According to DFT (r2SCAN), the point defect F(O) (site 2 of 4) in orthorhombic WTi2IrO8 (Cmm2, orthorhombic) (12.5% F substitution) has a density of states within about 0.4 eV of the Fermi energy of 0.397 states/eV per atom. At the DFT (PBEsol) level, orthorhombic Ag2GeTe3 (Cmc21, orthorhombic) shows a Voigt–Reuss–Hill shear modulus of 14.38 GPa, a Young's modulus (Voigt–Reuss–Hill average) of 39.18 GPa, a Poisson's ratio (Voigt–Reuss–Hill average) of 0.362, a vL (polycrystal) of 3.298 km/s, a S-wave velocity of the polycrystalline material of 1.532 km/s and a Debye temperature from elastic constants of 164.7 K. At the OFR2 level, a neutral Au-on-Pd antisite in Ca4Pd2Au (R-3m) (28-atom cell, from the pure elements) (remark: doubtful: it includes the strain energy of another functional's geometry) shows a defect formation energy of -0.32 eV. According to BEEF-vdW, D022 VPt3 (I4/mmm, tetragonal) has a density of states within about 0.4 eV of the Fermi energy of 0.953 states/eV per atom, a spin polarization ratio near the Fermi energy of 24.03 % and a maximum site-projected spin moment of 0.669 μB. In the lab, VPt3 (phase not stated) shows an ordered moment of 1 μB (for V, 1.7 K, atomically ordered). At the DFT (PBEsol) level, Zr2FeRuCo8 (P-4m2) shows a net spin moment of 1.17 μ_B/atom. According to DFT (PBEsol), a (10-10) slab of hexagonal Y3Rh2NiIn3 (P-62m, hexagonal) (6.4 Å thick layer) has a WF of 3.32 eV. At the HSE06+D3(BJ) level, V2Mo2S4TeSe3 (Pm) shows a theoretical E_gap of 0.00 eV. At the DFT (r2SCAN) level, a (110) thin film of MnNi3Ga (film thickness ~8 Å, plane indexed on the ordered lattice, Pd replacing the outermost Ni atoms) (remark: doubtful: this method may have relaxed the cell to another structure than the given one) shows a net spin moment of 0.98 μ_B/atom. According to DFT (PBEsol), tetragonal VPdAu (I4mm, tetragonal) has an incompressibility of 200 GPa. At the DFT (r2SCAN) level, a (11-20) slab of hexagonal NbMoN2 (P63/mmc, hexagonal) (5.8 Å thick layer) shows a surface formation energy of 2.57 J/m2. According to DFT (PBEsol), Y2NiGe (P21/m) has a volume of 21.0 Å³ per atom. At the hybrid DFT (HSE06) level, the neutral point defect V(Pd) in orthorhombic Rb2PdSSe (Imm2, orthorhombic) (35-site supercell) shows a maximum site-projected spin moment of 0.325 μB. At the PET-MAD-S 1.6 (machine-learned potential) level, the (010) surface of Ca2In (Pnma) (8.0 Å film) shows a surface formation energy of 0.74 J/m2. According to DFT (r2SCAN), orthorhombic In4PAsSb2 (Amm2, orthorhombic) has a calculated density of 5.410 g/cm³, a mean NN distance of 2.672 angstrom, an a-axis lattice constant of 4.441 angstrom, a unit-cell edge length b of 8.883 angstrom, a cell parameter along the c axis of 12.59 angstrom and an average nearest-neighbor distance around In (CN = 4) of 2.724 angstrom. According to hybrid DFT (HSE06), the point defect Si(Al) in orthorhombic Ti4Al3 (Cmmm, orthorhombic) (1 out of 12) has a density of states within about 0.4 eV of the Fermi energy of 0.433 states/eV per atom. According to SCAN+rVV10, a (11-20) thin film of BaAuGa2 (film thickness ~9 Å, plane indexed on the ordered lattice, In replacing the outermost Ga atoms) has a WF of 3.64 eV. According to DFT (r2SCAN), a (1 1 0) slab of tetragonal Ti3Ir2Pd (P4/mmm, tetragonal) (8.1 Å thick layer) has a WF of 4.06 eV. According to DFT (r2SCAN), the neutral point defect V(Sc) (site 2 of 3) in orthorhombic Sc5GaN6 (Pmmm, orthorhombic) (48-site supercell) has an average outward displacement of the defect's nearest neighbors of 0.111 angstrom and a largest atomic shift in the host crystal of 0.138 angstrom. According to HISS, the (100) surface of CaPdNiP2 (I-4m2) (8.0 Å film) has a density of states within about 0.2 eV of the Fermi energy of 0.285 states/eV per atom. According to r2SCAN+D3(BJ), the point defect Se(Sn) in tetragonal Sn6SiO8 (I-4m2, tetragonal) (1 out of 12) has a ΔE_sub of 2.59 eV. According to HISS, orthorhombic TiNb2TaCo4Si4 (Pmm2, orthorhombic) has a density of states within about 0.4 eV of the Fermi energy of 0.466 states/eV per atom. According to DFT (r2SCAN), a (100) thin film of HfWTi2O8 (t_film ≈ 10 Å, surface ∥ parent {100}_tet, S replacing the outermost O) has a valence band maximum below the vacuum level of 5.72 eV. According to DFT (PBEsol), the neutral point defect V(Ta) in tetragonal MgTaPd6 (P4/mmm, tetragonal) (32-site supercell) has a density of states within about 0.4 eV of the Fermi energy of 0.782 states/eV per atom. At the hybrid DFT (HSE06) level, the neutral point defect O(i) in orthorhombic LiMnO2 (Fddd, orthorhombic) (32-site supercell) shows a theoretical largest spacing between adjacent energy levels near the Fermi level of 3.412 eV, a theoretical gap between the highest occupied and lowest unoccupied levels of 3.412 eV, a total spin magnetic moment of the cell of 0.000 μB and a maximum site-projected spin moment of 3.451 μB. At the r2SCAN-L level, a neutral Cu vacancy (next to 4 Cu, 4 Mo and 4 Pt) in Mo3Pt2Cu3 (P-4m2) (32-atom cell) shows a density of states within about 0.4 eV of the Fermi energy of 0.679 states/eV per atom. According to DFT (PBEsol), a (1 1 0) slab of monoclinic FeCo4Ni8 (C2/m, monoclinic) (9.5 Å thick layer) has a surface formation energy of 2.96 J/m2. According to hybrid DFT (HSE06), the point defect Sc(Au) in NiAs-type AuSn (1 out of 16) (remark: doubtful: it includes the strain energy of another functional's geometry) has a ΔE_sub of -0.36 eV. At the BEEF-vdW level, trigonal CoNiCu4 (P3m1, trigonal) shows a density of states within about 0.2 eV of the Fermi energy of 0.710 states/eV per atom, a spin polarization ratio near the Fermi energy of -55.77 % and a maximum site-projected spin moment of 1.620 μB. At the HSE06+D3 level, a sheet of CaHI (P4/nmm) (3 layers) (remark: doubtful: the cell may not be fully relaxed) shows a cleavage energy of 0.18 J/m2. At the optB88-vdW level, CaLa4Au5 (P4/mmm) shows a density of states within about 0.2 eV of the Fermi energy of 0.856 states/eV per atom. At the DFT (r2SCAN) level, a (1 1 0) slab of tetragonal Ba2LaAu (P4mm, tetragonal) (5.5 Å thick layer) shows a WF of 2.32 eV. At the MACE-MPA-0 (machine-learned potential) level, the (010) surface of YWB4 (Pbam) (17.4 Å film) shows a surface formation energy of 2.31 J/m2.